First-principles data

compound; space group; system; measured; method; result
Bi2SnS4; R-3m; -; -; r2SCAN meta-GGA; volume per atom 26.5 Å³ per atom
tetragonal AgSn2TeSe2; I4/mmm; -; -; r2SCAN meta-GGA; total magnetic moment per atom 0.00 μB/atom
rhombohedral SrTa3Ir2PtCuSn4; R3m; -; -; r2SCAN meta-GGA; total magnetic moment per atom 0.00 μB/atom
ScFePt2; P4/mmm; -; -; r2SCAN meta-GGA; formation energy per atom -0.85 eV per atom
Zn4In2As3I5; Cmm2; -; -; r2SCAN+rVV10; volume per atom 31.1 Å³ per atom
β-V2N; P-31m; -; -; r2SCAN meta-GGA; calculated Eg 0.00 eV
rhombohedral ZnAl5Si; R3m; -; -; r2SCAN meta-GGA; "spin polarization P of the electric current (P < 0 for minority spin) 0.00 %; lowest intraband plasma frequency over all polarization directions 9.59 eV; maximum directional plasma frequency ωp,max 9.82 eV; product of bulk resistivity and electron mean free path 7.0 10⁻¹⁶ Ω m²; best-axis ρλ product 6.7 10⁻¹⁶ Ω m²; worst-axis ρλ product 7.5 10⁻¹⁶ Ω m²"
tetragonal KIn2PTe2; P-4m2; -; -; r2SCAN+rVV10; bulk modulus B 34 GPa
tetragonal LiMg2AuAs2; I-42d; (112) face; -; r2SCAN meta-GGA; γ_surf 0.48 J/m^2
ErCuO2; R-3m; -; -; r2SCAN+U; "density ρ 7.35 g/cm3; decomposition energy (negative if stable) 21 meV per atom"
trigonal Re3CoO; P-3m1; -; -; r2SCAN meta-GGA; total magnetic moment per atom 0.00 μB/atom
monoclinic TaNbSiTe4; P2_1/c; temperature: 300; -; r2SCAN+rVV10; phonon thermal conductivity along the c axis at 300 K from r2SCAN Boltzmann transport calculations 17.54 W m-1 K-1
AgOCN; P21/m; -; -; HSE06 with spin-orbit coupling; "CBM spin splitting (HSE06) 0.000 meV; bandgap calculated using HSE06 with SOC 4.42 eV; HSE06 spin splitting at the valence band maximum 0.000 meV; linear spin-splitting coefficient at the valence band maximum (HSE06) 0.00 eV Å; linear-in-k spin-splitting parameter of the conduction band edge from HSE06 0.00 eV Å; direct–fundamental bandgap difference ΔEg in HSE06 with SOC 0.24 eV"
monoclinic Al2O3; C2/m; -; Al2O3 (phase not stated): band gap 8.7 eV (approximate value); HSE06 hybrid DFT; calculated Eg 5.77 eV
KMgCrO4F; Pna21; -; -; r2SCAN meta-GGA; total magnetic moment per atom 0.00 μB/atom
AlO(OH); R3m; -; -; DFT (PBEsol); total magnetic moment per atom 0.00 μB/atom